Calculated properties

| compound | space group | case | theory | remark | result |
|---|---|---|---|---|---|
| the reaction MoH2Cp2(g) + 9 O2(g) → Mo(s) + 8 CO2(g) + 2 CO(g) + 6 H2(g) | - | - | rev-vdW-DF2 | this method missed its lab check, putting depositions too far uphill | ΔE_el for the reaction -34.08 eV; ΔG_rxn (200 °C, each gas at 1 bar) -38.35 eV; ΔG_rxn (300 °C, each gas at 1 bar) -39.09 eV; ΔG_rxn (400 °C, each gas at 1 bar) -39.84 eV |
| a single W adatom on Ta(110) with Ga in a quarter of its top layer | - | - | transition-state theory on PBEsol with r2SCAN+rVV10's prefactor | not checked against measurements; the added element's arrangement is assumed; the prefactor is assumed, and may be tenfold off | k_ex per path, adatom ↔ surface atom (T = 25 °C) 1.7e-05 s⁻¹; k_ex per path, adatom ↔ surface atom (T = 100 °C) 0.051 s⁻¹; k_ex per path, adatom ↔ surface atom (T = 250 °C) 470 s⁻¹; k_ex per path, adatom ↔ surface atom (T = 400 °C) 74000 s⁻¹ |
| amorphous InGaZnO4 with 6.9 OH per nm² | - | O atom (in C4H13N2OTi; bonded to H and Ti; donating an H bond to O) of the adsorbed product of the step O-Ti(NMe2)3* + H2O → O-Ti(NMe2)2(OH)* + HNMe2 (earlier: Ti(NMe2)4 binds at O-H and loses NMe2 as HNMe2), coverage 0.86 per nm² | HSE06 ΔSCF on r2SCAN+rVV10 geometries | its lab check passed, but had no case like this; one small patch, and a learned potential made the glass; the surface is metastable, as it has a lower form; the product may have lower forms | binding energy E_b of the oxygen 1s level with respect to the vacuum level of the surface without adsorbates (calibrated to one measured line) 535.46 eV; O 1s chemical shift referenced to the substrate's own O 1s line 0.93 eV |
| anti-aligned CdCl₂-on-SnSe₂ bilayer under in-plane interlayer translation from the AbC AcB to the AbC BaC registry | - | sites lettered from the bottom, anions in capitals, strained to a common lattice | optB86b-vdW | not checked against measurements; sensitive to the choice of valence shells | interlayer adhesion energy in AbC AcB stacking 16.67 meV/Å²; activation energy for interlayer sliding from AbC AcB stacking 14.03 meV per unit cell; area-normalised sliding barrier from the AbC AcB stacking 1.106 meV/Å²; activation energy for interlayer sliding from AbC BaC stacking 13.47 meV per unit cell; peak interlayer shear stress (AbC AcB start) 248 MPa |
| wurtzite GaN alloyed with Zn and Hf at 16.7% and 16.7% of the cation sites, respectively | - | (0001) film at 0% biaxial strain, one quasi-random Ga32Zn8Hf8N48 cell, lowest unconstrained path found for polarization reversal in 48 formula units | HSE06 on r2SCAN+rVV10 geometries | - | calculated energy gap (at the transition state) 2.55 eV |
| Al(CH₃)ClF* on Al-terminated D0₂₃ (tI16) ZrAl₃(110) | - | - | optB88-vdW//rev-vdW-DF2 | the same calculation in rev-vdW-DF2 missed its lab check | adsorption energy E_ads (negative = bound) -1.99 eV; formation energy (reference states: Al(s), CH₄(g), HCl(g), HF(g), H₂(g)) -4.06 eV |
| MgF₂ | P4₂/mnm | rutile-type structure, in tension along [001], other stresses relaxed | r²SCAN | on a k-mesh that may miss the band edges; past the first instability in r2SCAN | calculated E_gap (tensile strain = 20%) 7.14 eV; calculated E_gap (tensile strain = 22.5%) 7.00 eV; calculated E_gap (tensile strain = 25%) 6.87 eV; calculated E_gap (tensile strain = 27.5%) 6.74 eV; calculated E_gap (tensile strain = 30%) 6.62 eV; calculated E_gap (tensile strain = 32.5%) 6.49 eV |
| a-Ga-Zn-O (cation ratio Ga:Zn = 1:1) | - | O atom (bonded to 1 Ga and 2 Zn; 3.42 Å from the defect) at interstitial H (charge +1; as a hydroxyl; nearest metals Ga at 2.4 Å, Zn at 2.4 Å, Ga at 3.0 Å, Zn at 3.1 Å and Zn at 3.5 Å) | r²SCAN | such values missed their lab check; a learned potential made the glass; the sign means little, as η is near 1 | C_Q(¹⁷O) 4.29 MHz; asymmetry parameter η of the electric field gradient tensor 0.94 |
| amorphous mixed oxide of indium, gallium and zinc in the atomic proportions 2:1:3 | - | O atom (of a hydroxyl; neighbours In at 2.15 Å (which has 6 O), In at 2.17 Å (5 O), In at 2.40 Å (6 O); H at 0.994 Å; 0.99 Å from the defect) at interstitial H (charge +1; as a hydroxyl; nearest metals In at 2.6 Å, Ga at 2.6 Å, In at 2.7 Å, In at 3.1 Å and In at 3.2 Å) | r2SCAN ΔSCF | a learned potential made the glass; includes a lasting rearrangement of the glass; without the cell's charged background, about 0.2 eV higher per unit of positive charge | O 1s binding energy relative to the average for oxygen in the defect-free film 1.24 eV |
| CH3CH2CH2CH adsorbed on Al/Cu-terminated η2-CuAl(001) (axes b < c < a) | - | - | rev-vdW-DF2 | - | net charge of the adsorbed species by Bader analysis -1.30 e; ΔΦ_ads at an area of 1.23 nm² per adsorbate 0.05 eV; largest harmonic frequency of the adsorbed species 3004 1/cm |
| clean Ni(111) | - | ordered monolayer of the carboxylic acid C5H10O2 (R-COOH → RCOO* + ½ H2, R = butyl), 4.81 molecules per nm², 1 per cell | r2SCAN+rVV10 on rev-vdW-DF2 geometries | this kind of calculation missed its lab check; such changes were mostly too negative | work function change upon coating -1.45 eV |
| gas-phase dissociation PtCl2(PMe3)⁺ → PtCl(PMe3)⁺ + Cl | - | - | ωB97M-V//ωB97X-D3(BJ) | not checked against measurements | energy change on dissociation at 0 K 2.83 eV |
| InP(110) surface carrying 0.7 adsorbed oxygen atoms per nm², with no adsorbates beforehand | - | removal of one surface atom as PO(g), 1.47 nm² cell | r2SCAN+rVV10 | not checked against measurements; an upper bound; this coverage is unstable against its neighbours, or a lower structure was missed | removal energy of the most easily removed site found, with surface species providing any ligands 3.34 eV |
| amorphous In-Ga-Zn oxide (In:Ga:Zn = 5:1:6) | - | O atom (bonded to 3 In; 3.03 Å from the defect) at an O vacancy (charge +2; the missing O was bonded to 3 In; nearest metals In at 2.1 Å, In at 2.3 Å, In at 2.4 Å, In at 3.0 Å and In at 3.2 Å) | r²SCAN | not checked against measurements; a learned potential made the glass; without the cell's charged background, about 0.2 eV higher per unit of positive charge; with the core hole its sign may differ | initial-state ΔBE(O 1s) vs. the O mean in the defect-free film -0.21 eV; initial-state O 1s core-level binding energy shift relative to the same atom in the defect-free structure 0.38 eV |
| monoclinic HfO2 | P21/c | Ti on Hf's site next to interstitial N, net spin 0 μB at charge -1 and 1 μB at charge -2, in a metastable form at charge -2 | r²SCAN | one charge is never the lowest (negative U); one vibration describes it poorly; such barriers missed their lab check, and real ones can be far lower | electron capture barrier E_b (classical, CCD, initial charge state q = -1) 0.00 eV; Marcus electron-capture barrier, q = -1 0.00 eV |
| reaction Ti(CH3CH(CH3)O)4* + H* → Ti(CH3CH(CH3)O)3* + CH3CH(CH3)OH* on Si-terminated C54-TiSi2(111) precovered with 13.2 H per nm² | - | 1.82 nm² cell | harmonic transition-state theory on rev-vdW-DF2 | this method missed its lab check on clean surfaces' barriers; the surface itself rearranges; the layer rearranges into a lower form than its reference; the layer has a lower arrangement that the search missed; the layer rearranges into a higher form than its reference, and a lower one may exist; the search may have missed a lower arrangement of the layer; may include a further rebuilding of the surface; the barrier may be too low, as DFT didn't follow the whole path; may be too fast, as any rise to the separated fragments isn't counted | log10(k_f/s⁻¹) at 200 °C, per site at unit coverages -4.4; log10(k_f/s⁻¹) at 300 °C, per site at unit coverages -1.3; log10(k_f/s⁻¹) at 400 °C, per site at unit coverages 0.9 |
| β-Si3N4(0001) with 6.0 NH2 and 6.0 NH per nm² | - | Si atom (in H8NSi3; bonded to 2 H and N, and to N of the surface) of the adsorbed product of the step N-H* + SiH3(NSi2H6) → N-SiH2(NSi2H6)* + H2, coverage 0.67 per nm² | PBEsol ΔSCF on r2SCAN+rVV10 geometries | its lab check passed, but had no case like this; the product may have lower forms | binding energy E_b of the silicon 2p3/2 level with respect to the vacuum level of the surface without adsorbates (calibrated to one measured line) 105.26 eV; Si 2p3/2 chemical shift referenced to the substrate's own Si 2p3/2 line 0.71 eV |
| a-In-Zn-O (cation ratio In:Zn = 2:1) | - | O atom (bonded to 2 In and 2 Zn; 3.45 Å from the defect) at interstitial H (charge +1; as a hydroxyl; nearest metals In at 2.7 Å, In at 2.8 Å, Zn at 2.8 Å, In at 2.9 Å and In at 3.1 Å) | r²SCAN | such values missed their lab check; a learned potential made the glass | C_Q(¹⁷O) -1.08 MHz; asymmetry parameter η of the electric field gradient tensor 0.62 |
| tantalum substituting for Al at the Σ11 (113)[11̄0] symmetric tilt grain boundary in L1₂ Al₃Sc | - | 1.81 solute atoms per nm² | r2SCAN + Landauer transport | this method missed its lab check on pure metals' clean boundaries; may not be converged | change in specific resistance relative to the clean grain boundary 0.020 fΩ m²; AR 1.76 fΩ m²; ⟨R⟩, average electron reflection probability 50.2 %; areal Landauer conductance 0.2852 ×10¹⁵ S/m² |
| periclase (MgO) | - | complex formed by a Mg vacancy and an Al-for-Mg substitution, charge +1, spin 1, about C2v symmetry, nucleus: O with 5 Mg at 2.02 to 2.06 Å, 3.05 Å from the atom with the most spin, mean of 2 alike | HSE | - | ¹⁷O principal hyperfine coupling constant (smallest in magnitude) 1.87 MHz; ¹⁷O HFC principal value A_ii (second largest in magnitude) -3.15 MHz; principal component of A(¹⁷O) with the largest absolute value -8.51 MHz; core spin-polarisation contribution to A_iso(¹⁷O) 4.14 MHz |
| Co(CH₂CHCH₂)(CO)₃* → Co(CH₂CHCH₂)(CO)₂* + CO* on H-precovered, Si-terminated CoSi₂(111) (8.1 H/nm²) | - | 1.49 nm² cell | harmonic transition-state theory on RPBE//rev-vdW-DF2 | the layer has a lower arrangement that the search missed; any barrier to entering the layer is left out; may be too fast, as any rise to the separated fragments isn't counted | log10 of the probability of reaction per impinging gas molecule at 300 °C, provided the layer does not block it -12.1 |
| amorphous In-Ga-Zn oxide (In:Ga:Zn = 1:4:1) | - | In atom (bonded to 5 O at 2.10 to 2.12 Å), defect-free, quenched sample 6 | r2SCAN with semicore states | such values missed their lab check, which had only other elements; a learned potential made the glass | ¹¹⁵In quadrupolar coupling constant C_Q 155 MHz |
| cubic ZnSe | - | interstitial Se, charge 0 | r²SCAN | such values missed their lab check, which had only other elements | initial-state ΔE_B(Se 3d) w.r.t. perfect crystal (avg. of 2 atoms at r = 4.2 Å from defect center, higher-valued of 2 site types at this r) 0.11 eV; ΔE_B(Zn 2p) relative to the perfect crystal (initial state, mean of 2 atoms 4.6 Å from the defect centre) -0.01 eV; ΔE_B(Zn 2p) relative to the perfect crystal (initial state, mean of 2 atoms 4.7 Å from the defect centre) -0.01 eV |
| CuAu-I ordered InGaAs₂ | - | complex formed by a Zn-for-Ga substitution and a Sn-for-In substitution, In and Ga in alternate (001) planes (the real alloy is mostly random), charge 0, atom: Zn with 4 As at 2.46 to 2.51 Å, part of the defect | r2SCAN ΔSCF | such values missed their lab check, which had only other elements; one k-point can split like atoms by about 0.3 eV | Zn 2p core-level binding energy shift relative to substitutional Zn on the Ga site in charge state -1 0.26 eV; Zn 2p BE shift due to initial-state effects, relative to the Zn-on-Ga defect at q = -1 0.26 eV; Zn 2p XPS shift due to final-state effects (referenced to zinc substituting for gallium in the -1 charge state) 0.00 eV |